## HfNb₂Re [Immm], (001) facet
RPBE results
adsorption energy of atomic hydrogen at the GGA-RPBE level: -0.935 eV

## Be35Sn(CN2)36 [I-42m]
r²SCAN results
formation energy per atom: -0.51 eV per atom

## Hf₁₅O₄₈VZn₁₆ [P1]
r²SCAN results
mean atomic volume: 11.6 Å³ per atom

## ordered W₀.₂₅Mo₀.₇₅ [Fm-3m], (211) facet
r²SCAN results
work function Φ: 4.08 eV

## ordered Mg₀.₈Hg₀.₂S [I-4]
r²SCAN results
crystal density: 3.27 g/cc
decomposition energy (negative if stable): 32 meV/atom
E_coh: 3.56 eV per atom

## HfNiAl [P-62m], (11-21) surface
r²SCAN results
meta-GGA (r2SCAN) adsorption energy for *F: -2.416 eV

## BiSc₄Se₂ [Cmcm]
r²SCAN results
modulus of rigidity: 34 GPa
tensile modulus: 88 GPa

## GaLiSe₃Zn [Cm]
r²SCAN+rVV10 results
formation energy per atom: -0.95 eV per atom